Formula  Symmetry  System  Theory  Result
tetragonal BaZnAsF  P4/nmm  (100) face, 8.4 Å thick layer  PBE+D3(BJ)  ionization potential 3.6 eV
rock-salt NbC  Fm-3m  N substituting for C, 12.5% N  DFT (LDA)  density of states within about 0.4 eV of the Fermi level 0.333 states/eV per atom